V_C near SiO<sub>2</sub>/4H-SiC on the polar (0001) and (000-1) faces, 3.8 Å deep in 4H-SiC from interface 1, SiO<sub>2</sub> on the (0001) Si face, 4-fold Si-coordinated site by HSE (remark: one site in one model) -> net spin magnetic moment in charge state -1 1 μ_B, d(Si–Si), shortest across the vacancy in the -1 charge state 2.63 Å, largest local magnetic moment by Hirshfeld analysis, on Si, charge state -1 0.24 μ_B
O interstitial near the amorphous Al<sub>2</sub>O<sub>3</sub>/amorphous InGaZnO<sub>4</sub> interface, 2.3 Å from interface 1 in a-InGaZnO<sub>4</sub>, bonded to 2 O for q = +2 and to 2 Ga + 1 Zn for q = -2 by HSE (remark: one site in one model) -> net spin magnetic moment in charge state +2 0.00 μ_B, shortest interatomic distance from the O atom to a bonded neighbor, O, charge state +2 1.415 Å, IAO partial charge on O (charge state +2) 0.01 e
near-interface oxygen vacancy in a-SiO<sub>2</sub>/a-InGaZnO<sub>4</sub>, site in the amorphous InGaZnO<sub>4</sub> film, 6.4 Å off interface 1, bonds to 1 gallium, 1 indium and 1 zinc by HSE (remark: one site in one model) -> net spin magnetic moment in charge state +2 0.00 μ_B, minimum Ga-Zn distance across the vacancy (q = +2) 3.19 Å
an O vacancy near the interface of SiO2 on Si(111), 1.0 Å into the amorphous SiO2 from interface 2, at a site bonded to 2 Si by HSE (remark: one site in one model) -> net spin magnetic moment in charge state +1 1 μ_B, d(Si–Si), shortest across the vacancy in the +1 charge state 4.55 Å, largest local magnetic moment by Hirshfeld analysis, on Si, charge state +1 0.58 μ_B